Simulation summary

cubic potassium niobate by GGA-PBEsol -> bulk modulus 191 GPa; vs measured: KNbO3 (orthorhombic, Amm2): bulk modulus = 143 GPa (300 K, isothermal, Murnaghan fit to 12 GPa, high-pressure X-ray diffraction)
hexagonal Na2Be2AsSb (No. 187) by LDA (remark: doubtful) -> bulk modulus 48 GPa
tetragonal NbRu2Mo (No. 99) by PET-OMat-S (machine-learned potential) -> bulk modulus 216 GPa
trigonal Cd2SnS3 (No. 164) by PET-OMat-S (machine-learned potential) -> bulk modulus 63 GPa